First-principles data

With RPBE, we obtain for TiB2 [P6/mmm] (AlB2-type structure) an a-axis lattice constant of 3.048 Å and a c-axis length of 3.247 Å. Experiment gives TiB2 (P6/mmm) a = 3.03 Å (hexagonal). Calculations on PtSi [Pnma] (MnP-type structure, axes b < a < c, in tension along [001], other stresses relaxed) with DFT (r2SCAN) (remark: in r2SCAN the structure is unstable, or nearly so, even before it's strained) yield a lateral strain in the [100] direction at 1% elongation of -0.2 %, a lateral strain in the [100] direction at 2.5% elongation of -0.6 %, a lateral strain in the [100] direction at 5% elongation of -1.1 %, a lateral strain in the [100] direction at 7.5% elongation of -1.7 %, a lateral strain in the [100] direction at 10% elongation of -2.3 % and a lateral strain in the [100] direction at 11.2% elongation of -2.7 %. Calculations on the reaction (O)2SiHCl* + H2O → (O)2SiH(OH)* + HCl (co-reactant's ligand exchange; following O-H* + SiHCl3 → O-SiHCl2* + HCl and then O-H* + O-SiHCl2* → (O)2SiHCl* + HCl; the grafted Si is bonded to two O of the surface) on amorphous SiO₂ with a surface OH density of 4.1 nm⁻² (1.45 nm² cell) with transition-state theory on HSE06-D3(BJ)//r2SCAN+rVV10 with a ωB97M-V cluster correction (remark: r2SCAN+rVV10 missed its lab check on barriers; one patch of a glass that a learned potential made; the saddle may be that of another motion) yield a log10(k/s⁻¹) from the adsorbed state at 300 °C of 3.1 and a log10(k/s⁻¹) from the adsorbed state at 400 °C of 4.1. With DFT (r2SCAN), we obtain for an O atom (bonded to 1 Ga and 2 Zn; 3.44 Å from the defect) at interstitial H (charge -1; as H on metal; nearest metals Ga at 1.6 Å, Zn at 2.9 Å, Zn at 3.1 Å, Ga at 3.2 Å and Zn at 3.4 Å) in non-crystalline Ga-Zn oxide of metal composition Ga:Zn = 1:2 (remark: not checked against measurements; a learned potential made the glass; usually not the lowest form at this charge; without the cell's charged background, about 0.2 eV higher per unit of positive charge; with the core hole its sign may differ) a ΔE_B(O 1s, initial state) with respect to the pristine-film O average of -0.15 eV and an O 1s binding energy shift without final-state effects, relative to the same atom in the absence of the defect of 0.06 eV. Calculations on a substitutional iridium impurity at the aluminum site in AlN (charge -1, spin 3/2, about C3v symmetry, nucleus: N with 3 Al at 1.84 to 1.85 Å and 1 Ir at 2.14 Å, 2.14 Å from the atom with the most spin, mean of 3 alike) with PBEsol on HSE06 geometries yield an isotropic ¹⁴N hfcc of 4.88 MHz, an axial part b of the ¹⁴N hyperfine interaction (A∥ = a_iso + 2b) of 1.49 MHz, a ¹⁴N nuclear quadrupole coupling constant of 1.73 MHz and a net spin within the atom's Voronoi cell of 0.197 electrons. With PBEsol on r2SCAN+rVV10 geometries, we obtain for a short-circuited IrO₂(101)/ZnO(0001)/IrO₂(101) capacitor with a wurtzite film and O-terminated electrodes (8 cation planes thick, rutile IrO2 strained to fit the film, abrupt single-domain model) (remark: the same calculation in HSE06 missed its lab check; sensitive to spin; a band edge is near the Fermi level in r2SCAN+rVV10, so carriers may spill into the film) an electron Schottky barrier height with polarization pointing away from the interface of 0.28 eV, an n-type SBH (polarization into the interface) of -0.31 eV, a hole barrier Φ_h at the interface with negative bound polarization charge of 0.44 eV and a hole injection barrier at the electrode to which the polarization points of 1.03 eV. Calculations on hydrogen in an interstitial position in 2H-MoS₂ [No. 194] (net spin 0 μB at charge +1 and 1 μB at charge 0) with HISS + one-dimensional multiphonon theory with HSE06 coupling (remark: one vibration describes it poorly; such values missed their lab check badly, and real capture can be far faster) yield a hole trapping cross-section at 300 K, direct multiphonon mechanism, trap charge 0 before capture of 6e-15 cm². Calculations on antisite disorder in CoSi2 [Fm-3m] (long-range order parameter 0.50, where 1 is ordered and 0 random, begun with parallel moments, atoms at rest, averaged over directions, two spin channels in parallel) with LDA + Kubo-Greenwood on PBEsol geometries (remark: not checked against measurements; spin mixing could raise it; the lattice partly rebuilt itself on relaxing; a cell changed shape, which a film might not allow; not fully relaxed) yield a residual electrical resistivity of 185 μΩ·cm. With HISS, we obtain for a vacant Al site close to the coherent, pseudomorphic Al₀.₅Ga₀.₅N/GaN(0001) interface (1.0 Å into the Al0.5Ga0.5N from interface 2, the N face, (000-1), of GaN against Al0.5Ga0.5N, at a site bonded to 4 N, Fermi level at the VBM of GaN, against fcc Al) (remark: one site in one model; the defect moves or rebonds away from this site; not converged with the cell's size; a hybrid's energy for a metal is a doubtful reference; not checked against measurements) a formation energy for a defect charge of +4 of 6.67 eV and a formation energy for a defect charge of +3 of 7.06 eV. Calculations on Ti on Si's site near the interface of SiO2 on the polar faces of 4H-SiC (1.3 Å into the 4H-SiC from interface 2, the C face, (000-1), of 4H-SiC against SiO2, at a site bonded to 4 C, Fermi level at the VBM of 4H-SiC, against hcp Ti and Si) with hybrid DFT (HSE06) (remark: one site in one model; includes a wider rearrangement of the stack; its depth differs with its charge; a hybrid's energy for a metal is a doubtful reference; not checked against measurements) yield a formation energy for a defect charge of -2 of 6.56 eV. Calculations on atomic phosphorus (one atom) on free-standing pristine ML 1H-WSe₂ with rev-vdW-DF2 on r2SCAN+rVV10 geometries (remark: r2SCAN+rVV10 missed the one such barrier measured; bonds of the sheet break open; partly strain, at r2SCAN+rVV10's lattice constant) yield a ΔE from the free atom to the saddle point for through-sheet diffusion of 1.35 eV. Calculations on a Ga atom (with a share of the trapped electrons; neighbours O at 1.85, 1.93 and 1.98 Å; nearest metal Ga at 2.55 Å; 1.46 Å from the defect) at an O vacancy (charge 0; the missing O was bonded to 2 Ga and 1 Zn; nearest metals Ga at 1.3 Å, Ga at 1.5 Å, Zn at 3.1 Å, Ga at 3.9 Å and In at 3.9 Å) in amorphous InGaZnO₄ with a low mass density of 5.24 g cm⁻³ with LAK ΔSCF on r2SCAN geometries (remark: not checked against measurements; a learned potential made the glass) yield a core-electron binding energy shift ΔCEBE of Ga 2p from the Ga mean in the defect-free film of -0.51 eV. Calculations on Sc in place of one Si atom 4.2 Å below the Ru/Si-terminated CsCl-type RuSi(110) surface with RPBE on rescaled rev-vdW-DF2 geometries (remark: the same calculation in rev-vdW-DF2 missed its lab check on pure metals) yield a formation energy of substitutional Sc on the Si site (referenced to the elemental solids) of -0.58 eV. With HISS, we obtain for interstitial-type In defect near the boundary of non-crystalline HfO₂ on non-crystalline In₃GaZn₂O₈ (5.3 Å into the amorphous HfO2 from interface 1, bonded to 6 O at charge +3, bonded to 1 Hf + 4 O at charge +1) (remark: one site in one model; a metastable level in HSE06; includes a wider rearrangement of the stack; the defect moves or rebonds away from this site; not converged with the cell's size; the same calculation in HSE06 missed its lab check) a +2/+1 CTL referenced to the VBM of amorphous In₃GaZn₂O₈ of 2.61 eV. With DFT (r2SCAN), we obtain for an O atom (bonded to 3 Ga; 3.05 Å from the defect) at interstitial H (charge -1; as H on metal; nearest metals Ga at 1.6 Å, Ga at 1.8 Å, Ga at 2.8 Å, Ga at 2.9 Å and Ga at 3.0 Å) in amorphous-phase Ga₂O₃ (remark: not checked against measurements; a learned potential made the glass; usually not the lowest form at this charge; without the cell's charged background, about 0.2 eV higher per unit of positive charge; with the core hole its sign may differ) a ΔE_B(O 1s, initial state) with respect to the pristine-film O average of -0.03 eV and an O 1s binding energy shift without final-state effects, relative to the same atom in the absence of the defect of -0.07 eV. Calculations on an ordered monolayer of the carboxylic acid C13H10O2 (R-COOH → RCOO* + ½ H2, R = biphenyl-4-yl) on bare RuAl(110) (3.19 molecules per nm², 2 per cell) with rev-vdW-DF2 (remark: this kind of calculation missed its lab check; r2SCAN+rVV10's magnetism here may be an artefact; such tilts were far too large) yield a mean polar angle of the tail axes w.r.t. the surface normal of 46 °. Calculations on a Ge vacancy with added 4 H near the interface of pseudomorphic Si0.5Ge0.5 on Si(001) (3.5 Å into the Si0.5Ge0.5 from interface 1) with hybrid DFT (HSE06) (remark: one site in one model) yield an integrated spin density in charge state 0 of 0.00 μB. With ωB97M-V/SMD//B3LYP-D4, we obtain for Si-O bond scission in Si(CH₃)(OH)₂-OSi(OH)₃ (low-k SiCOH cluster model) by aqueous F⁻ in the presence of NH₄⁺ (3 further explicit waters, etchant at 1 mol/L, its parts already together, associative path) (remark: this method missed its lab check) a largest free energy barrier at 25 °C measured from the reactants or any preceding minimum of 58.3 kJ/mol and a base-10 logarithm of the per-bond Eyring rate in s⁻¹ at 25 °C and a pre-associated etchant concentration of 1 mol L⁻¹ of 2.6. With r2SCAN molecular dynamics, we obtain for a recoiling N atom in Si2N2O (sinoite structure, axes c < b < a, bonded to 3 Si, 200-atom cell at 0 K, kicked along [-0.82 0.89 1], 38° from pointing at a bonded neighbour, on a line that passes 1.0 Å from the O atom 2.5 Å ahead, one trajectory after a recoil of 20.6 eV) a PKA displacement at t = 2.67 fs of 0.44 Å, a PKA displacement at t = 4.02 fs of 0.63 Å, a PKA displacement at t = 5.46 fs of 0.81 Å, a PKA displacement at t = 7.96 fs of 1.06 Å, a PKA displacement at t = 11.8 fs of 1.41 Å and a PKA displacement at t = 17.15 fs of 1.79 Å. With r2SCAN+rVV10, we obtain for a 2-atom In cluster on θ-TaN(0001) with a full layer of NH in the sites of the next N (unreacted with the surface) (remark: this method missed its lab check; the program warned about an electronic state; the slab's magnetism may be an artefact; an idealized termination) an energy of the heaped or upright form relative to the flat-lying form of 0.87 eV. With DFT (r2SCAN), we obtain for an O atom (bonded to 2 Ga; 2.26 Å from the defect) at interstitial H (charge -1; as a hydroxyl; nearest metals Ga at 2.4 Å, Ga at 2.5 Å, Ga at 2.8 Å, In at 2.9 Å and In at 3.2 Å) in non-crystalline In-Ga oxide of metal composition In:Ga = 1:2 (remark: not checked against measurements; a learned potential made the glass; metals trap two of the electrons, and in HSE06 such forms are almost never as stable as charge +1; includes a lasting rearrangement of the glass; without the cell's charged background, about 0.2 eV higher per unit of positive charge; with the core hole its sign may differ) a ΔE_B(O 1s, initial state) with respect to the pristine-film O average of -0.85 eV and an O 1s binding energy shift without final-state effects, relative to the same atom in the absence of the defect of 0.12 eV. With ωB97M-V without VV10//ωB97X-D3(BJ), we obtain for gaseous PdF(hfac) (name: fluoro(hexafluoroacetylacetonato)palladium) (remark: not checked against measurements) an orientationally averaged static electronic polarizability of 15.8 Å^3. With RPBE//rev-vdW-DF2, we obtain for the reaction Cu(acac)2(g) + 3 Al(C2H5)3(g) → CuAl(s) + 2 Al(C2H5)2(acac)(g) + 5 C2H4(g) + 5/2 H2(g) (acac: acetylacetonate) (remark: this method missed its lab check, putting depositions too far uphill) a reaction energy from total electronic energies of -1.15 eV, a Gibbs reaction energy at 200 °C, all gases at 1 bar each of -4.92 eV, a Gibbs reaction energy at 300 °C, all gases at 1 bar each of -5.57 eV and a Gibbs reaction energy at 400 °C, all gases at 1 bar each of -6.21 eV. Calculations on a free-standing [100] nanowire (d = 0.45 nm) of cubic ZrN [No. 225] (6 atoms per repeat, as Zr3N3) with RPBE on rescaled r2SCAN geometries (remark: run without spin, though it may be magnetic) yield a Fermi-level DOS per atom of 0.978 states/(eV atom). With DD-PBE0 on HSE06 geometries, we obtain for Al on Zr's site next to F on O's site in HfZrO4 [Pc] (polar orthorhombic phase, Hf and Zr in alternate (001) planes, charge -1, spin 1/2, on the O site with 1 Hf and 2 Zr at a mean 2.11 Å, about C1 symmetry, nucleus: Hf with 7 O at 2.05 to 2.25 Å, 3.44 Å from the atom with the most spin) a net spin within the atom's Voronoi cell of 0.017 electrons. With RPBE//rev-vdW-DF2, we obtain for dissociation of adsorbed O₂ into 2 adsorbed O on Ru(10-15) precovered with 2.4 N,N'-dimethylacetamidinate per nm² (1.69 nm² cell, Me-amd: N,N'-dimethylacetamidinate) (remark: not checked against measurements; an adsorbed state may be short-lived; it may split as it lands) a reaction energy at infinite separation of the adsorbed species of -3.36 eV. With RPBE, we obtain for diffusion of N along the Ir(111)–TaN(0001) coincidence boundary, with Ta-terminated WC-type TaN (matched at 16:13 surface cells, rotated by 13.9°, TaN strained by 2.7% and 2.7%) (remark: the same calculation in r2SCAN missed its lab check; an idealized interface) a segregation energy from the energetically most favorable site in bulk iridium (negative if exothermic) of -2.84 eV. With collision-limit rate theory on PBE0-D3(BJ)//ωB97X-D3(BJ), we obtain for the gas-phase ligand exchange TaH2Cl3 + AlH3 → TaH3Cl2 + AlH2Cl (remark: not checked against measurements; no saddle was found, and the real rate may be far lower; the pair may be trapped as a complex) a log10 of an upper limit on the rate constant (cm³ molecule⁻¹ s⁻¹) at 100 °C in the high-pressure limit of -9.4, a log10 of an upper limit on the rate constant (cm³ molecule⁻¹ s⁻¹) at 200 °C in the high-pressure limit of -9.3, a log10 of an upper limit on the rate constant (cm³ molecule⁻¹ s⁻¹) at 300 °C in the high-pressure limit of -9.3 and a log10 of an upper limit on the rate constant (cm³ molecule⁻¹ s⁻¹) at 400 °C in the high-pressure limit of -9.2. With r2SCAN+rVV10, we obtain for a shorted capacitor of polar (Pca21) Hf0.5Zr0.5O2 (001) between W(110) electrodes (8 cation planes thick, ordered alloy, bcc W strained to fit the film, abrupt single-domain model, polarization counted from cubic fluorite, polarized from bottom to top, with one added H atom between cation planes 1 and 2 from the bottom, one per 79 Å², neutral cell, planes counted from the interface that the polarization points away from) (remark: not checked against measurements) a local density of states at the Fermi energy in cation plane 1 of 0.12 per eV per cation, a local density of states at the Fermi energy in cation plane 2 of 0.0070 per eV per cation, a local density of states at the Fermi energy in cation plane 3 of 0.00035 per eV per cation, a local density of states at the Fermi energy in cation plane 4 of 2.7e-05 per eV per cation, a local density of states at the Fermi energy in cation plane 5 of 5.2e-05 per eV per cation and a local density of states at the Fermi energy in cation plane 6 of 0.00061 per eV per cation. With HSE06 on r2SCAN geometries, we obtain for C on B's site at the perfect screw dislocation in BN [F-43m] (Burgers vector 1/2⟨110⟩, line along ⟨110⟩, lowest core structure found, one defect per 10.2 Å of line) (remark: the same calculation in r2SCAN missed its lab check in Si) a dislocation binding energy with the Fermi level at the middle of the band gap, positive if attractive, defect charge +1 in the bulk and -1 at the dislocation core of 1.04 eV, a dislocation binding energy of the defect with charge +1, positive if attractive of 0.87 eV and a dislocation binding energy of the defect with charge -1, positive if attractive of 5.54 eV. With HSE06-D3(BJ)//r2SCAN+rVV10 with a CCSD(T) cluster correction, we obtain for the etch step (*N)2Si(OH)2 + HF(g) → (*N)SiF(OH)2 + *NH (HF breaking the Si-N back bond; once the site has reacted with 1 H2O; the site also has a dative bond to *NH2) on β-Si3N4(0001) with 6.0 NH2 and 6.0 NH per nm² (1.50 nm² cell) (remark: r2SCAN+rVV10 missed its lab check on barriers; a higher saddle may lie on the way; a lower path may exist; includes the relief of any strain from the step before) a forward barrier from the adsorbed state of 1.43 eV and a transition state energy E_TS referenced to the free reactants of 0.71 eV. With HSE06+D3(BJ)//r2SCAN+rVV10, we obtain for a 2-atom Rh cluster on the hydroxylated m-HfO₂ (-111) surface, with terminal and bridging OH coverages of 2.3 and 2.3 nm⁻² (lowest form found, unreacted with the surface) (remark: the same calculation in r2SCAN+rVV10 missed its lab check; rests on an intact structure that is metastable against reacting with the surface) an energy released per atom on forming the adsorbed cluster from free gas-phase atoms (positive if exothermic) of 2.62 eV.